## amorphous InGaZnO4 (cooled at 270 K/ps), O atom (neighbours Zn at 1.93 Å (which has 4 O), Zn at 2.05 Å (4 O), In at 2.18 Å (6 O), In at 2.39 Å (6 O); 2.59 Å from the defect) at an O vacancy (charge 0; the missing O was bonded to 1 In, 1 Ga and 2 Zn; nearest metals Ga at 1.5 Å, Zn at 1.8 Å, In at 2.3 Å, Zn at 2.6 Å and Ga at 3.4 Å)
r2SCAN with half a core hole results
remark: such values missed their lab check; a learned potential made the glass; the structure isn't a minimum in HSE06; includes a lasting rearrangement of the glass
E_onset(with defect) − E_onset(without defect) for the same atom's O K-edge absorption: -0.41 eV
shift of the intensity-weighted mean energy of the O K-edge absorption vs. the same atom with the defect absent: -0.42 eV